Simulation summary

Task: estimate the v2-sregTM result for Ga6NP5 (No. 25).
Answer: hole mass (harmonic mean over directions) 0.331 m_e

Q: What does MS2 give for Mg3PbTeSSe2 (No. 8) (remark: doubtful)?
A: The hole mass (harmonic mean over directions) is 0.914 m_e.

Q: What does DFT (LDA) give for Bi2KCsO5 (No. 1) (remark: doubtful)?
A: The hole mass (harmonic mean over directions) is 1.299 m_e.

Task: estimate the DFT-PBEsol result for Ba2OPo (No. 129).
Answer: hole mass (harmonic mean over directions) 0.545 m_e, shear modulus (Hill average) 16.61 GPa, Young's modulus (Hill average) 43.32 GPa, elastic constant C11 62.27 GPa and elastic constant C12 43.94 GPa

Q: What does DFT-PBEsol give for Si3Ge3N8 (R-3m)?
A: The hole mass (harmonic mean over directions) is 0.824 m_e, the shear modulus (Hill average) is 204.5 GPa, the Young's modulus (Hill average) is 488.9 GPa, the elastic constant C11 is 583.5 GPa and the elastic constant C12 is 129.7 GPa.

Q: What does DFT-r2SCAN give for Ga4SiGeTe2 (No. 82)?
A: The hole mass (harmonic mean over directions) is 0.136 m_e, the highest zone-centre vibration of the computed cell is 389.4 cm⁻¹ and the energy of mixing from Ga2SiTe and Ga2GeTe in the I-42d structure is 0.413 meV/atom.

Q: What does DFT (LDA) give for Li4NCl (No. 166) (ε_biax = -1% in the (0001) plane) (remark: doubtful)?
A: The hole mass (harmonic mean over directions) is 0.960 m_e.

Task: estimate the r²SCAN+D3(BJ) result for V2MgI6 (No. 12) (remark: doubtful).
Answer: hole mass (harmonic mean over directions) 3.706 m_e

Task: estimate the DFT-PBEsol result for Rb2Li2OBr2 (I4/mmm) (remark: doubtful).
Answer: hole mass (harmonic mean over directions) 3.560 m_e

Task: estimate the DFT-PBEsol result for ScCsO2 (No. 166).
Answer: hole mass (harmonic mean over directions) 0.972 m_e, shear modulus (Hill average) 57.66 GPa, Young's modulus (Hill average) 145.8 GPa, elastic constant C11 222.7 GPa and elastic constant C12 68.99 GPa

Q: What does DFT-r2SCAN give for Ga4InAlP2As4 (No. 21)?
A: The hole mass (harmonic mean over directions) is 0.181 m_e, the highest zone-centre vibration of the computed cell is 380.6 cm⁻¹ and the energy of mixing from InGa2PAs2 and AlGa2PAs2 in the I-4m2 structure is 0.544 meV/atom.

Q: What does r²SCAN+D3(BJ)-ATM give for Zn4SiGeO8 (F-43m)?
A: The hole mass (harmonic mean over directions) is 1.199 m_e, the highest zone-centre vibration of the computed cell is 803.2 cm⁻¹ and the energy of mixing from Zn2GeO4 and Zn2SiO4 in the Fd-3m structure is 3.595 meV/atom.

Q: What does GLLB-SC give for Ca4AsTe2Cl (No. 139)?
A: The hole mass (harmonic mean over directions) is 0.833 m_e.

Q: What does DFT-r2SCAN give for HfAg3NaSe4 (No. 215)?
A: The hole mass (harmonic mean over directions) is 0.665 m_e.

Q: What does DFT (LDA) give for In2TlKCl4 (No. 10) (remark: doubtful)?
A: The hole mass (harmonic mean over directions) is 0.388 m_e.

Q: What does DFT (LDA) give for CsLiSe (P-6m2) (remark: doubtful)?
A: The hole mass (harmonic mean over directions) is 1.145 m_e.